Computed values

Y8ON5 (space group Cmmm); MACE-MPA-0 (machine-learned potential); shear modulus (Hill average) 84.55 GPa; Young's modulus (Hill average) 204.3 GPa; highest zone-centre vibration of the computed cell 477.3 cm⁻¹; energy of mixing from Y4N3 and Y4O3 in the I4/mmm structure -15.83 meV/atom; Poisson's ratio (Hill average) 0.208; longitudinal speed of sound in a polycrystal 6.410 km/s
ordered In$_{0.2}$Al$_{0.8}$N (space group I-4, #82); PET-OMat-S (machine-learned potential); shear modulus (Hill average) 105.9 GPa; Young's modulus (Hill average) 264.6 GPa; elastic constant C11 289.6 GPa; elastic constant C12 101.0 GPa; elastic constant C13 134.7 GPa; elastic constant C33 263.1 GPa
intermetallic MgPdGa (space group Pnma, #62); MACE-MPA-0 (machine-learned potential) (remark: doubtful: it relaxed to a cell whose proportions differ from the given one's by over 8%); shear modulus (Hill average) 26.55 GPa; Young's modulus (Hill average) 71.18 GPa; Poisson's ratio (Hill average) 0.340; longitudinal speed of sound in a polycrystal 4.121 km/s; transverse speed of sound in a polycrystal 2.027 km/s; elastic Debye temperature 262.7 K
zincblende barium sulphide; PBEsol; shear modulus (Hill average) 3.67 GPa; Young's modulus (Hill average) 10.57 GPa; elastic constant C11 31.85 GPa; elastic constant C12 29.21 GPa; elastic constant C44 7.05 GPa; Poisson's ratio (Hill average) 0.441
Cu2HgSiS4 (space group I-42m); PET-OMAD-S (machine-learned potential); shear modulus (Hill average) 27.65 GPa; Young's modulus (Hill average) 74.47 GPa; elastic constant C11 105.2 GPa; elastic constant C12 73.24 GPa; elastic constant C13 68.72 GPa; elastic constant C33 98.52 GPa
intermetallic Ta$_{8}$Nb (space group I4/mmm, #139); MACE-MPA-0 (machine-learned potential); shear modulus (Hill average) 31.80 GPa; Young's modulus (Hill average) 90.49 GPa; elastic constant C11 239.0 GPa; elastic constant C12 175.5 GPa; elastic constant C13 174.6 GPa; elastic constant C33 236.4 GPa
SnPb$_{2}$S$_{2}$Se (space group P-3m1, #164); PBEsol; shear modulus (Hill average) 32.21 GPa; Young's modulus (Hill average) 81.43 GPa; elastic constant C11 98.34 GPa; elastic constant C12 29.58 GPa; elastic constant C13 44.79 GPa; elastic constant C33 82.89 GPa
lanthanum copper silicide La$_{2}$Cu$_{3}$Si (space group P6$_{3}$/mmc, #194); PET-MAD-S 1.6 (machine-learned potential); shear modulus (Hill average) 32.17 GPa; Young's modulus (Hill average) 84.57 GPa; elastic constant C11 115.3 GPa; elastic constant C12 64.27 GPa; elastic constant C13 52.19 GPa; elastic constant C33 115.9 GPa
hafnium zirconium iridium antimonide Hf$_{3}$ZrIr$_{4}$Sb$_{4}$ (space group P-42m, #111); PET-OMat-S (machine-learned potential); shear modulus (Hill average) 60.57 GPa; Young's modulus (Hill average) 159.4 GPa; elastic constant C11 231.2 GPa; elastic constant C12 102.6 GPa; elastic constant C13 101.9 GPa; elastic constant C33 224.7 GPa
Ti5IrGa2 (space group I4/mmm); MACE-MPA-0 (machine-learned potential); shear modulus (Hill average) 42.67 GPa; Young's modulus (Hill average) 115.4 GPa; elastic constant C11 202.1 GPa; elastic constant C12 92.79 GPa; elastic constant C13 109.7 GPa; elastic constant C33 147.9 GPa
Ca2AgN (space group Cmcm); PBEsol; shear modulus (Hill average) 34.97 GPa; Young's modulus (Hill average) 87.07 GPa; Poisson's ratio (Hill average) 0.245; longitudinal speed of sound in a polycrystal 4.921 km/s; transverse speed of sound in a polycrystal 2.860 km/s; elastic Debye temperature 350.3 K
rubidium beryllium fluoride RbBe$_{2}$F$_{5}$ (space group C2, #5); SevenNet-l3i5 (machine-learned potential); shear modulus (Hill average) 13.63 GPa; Young's modulus (Hill average) 33.00 GPa; Poisson's ratio (Hill average) 0.210
PdGeBi (space group C2/m); MACE-MPA-0 (machine-learned potential); shear modulus (Hill average) 15.33 GPa; Young's modulus (Hill average) 42.60 GPa; Poisson's ratio (Hill average) 0.390; longitudinal speed of sound in a polycrystal 3.014 km/s; transverse speed of sound in a polycrystal 1.281 km/s; elastic Debye temperature 151.6 K
SrCoNiP2 (space group I-4m2); MACE-MPA-0 (machine-learned potential); shear modulus (Hill average) 32.33 GPa; Young's modulus (Hill average) 84.18 GPa; elastic constant C11 163.9 GPa; elastic constant C12 39.24 GPa; elastic constant C13 55.02 GPa; elastic constant C33 66.84 GPa
strontium palladium phosphide SrPdP (space group I4$_{1}$md, #109); PET-OMAD-S (machine-learned potential); shear modulus (Hill average) 38.04 GPa; Young's modulus (Hill average) 98.86 GPa; elastic constant C11 125.6 GPa; elastic constant C12 45.64 GPa; elastic constant C13 61.47 GPa; elastic constant C33 161.7 GPa
intermetallic MnCo$_{3}$Ni$_{4}$Al$_{8}$ (space group I4/mmm, #139); r2SCAN (remark: doubtful); shear modulus (Hill average) 90.22 GPa; Young's modulus (Hill average) 229.1 GPa; highest zone-centre vibration of the computed cell 400.5 cm⁻¹; energy of mixing from MnNiAl2 and CoNiAl2 in the P4/mmm structure 29.10 meV/atom; Poisson's ratio (Hill average) 0.270; longitudinal speed of sound in a polycrystal 6.948 km/s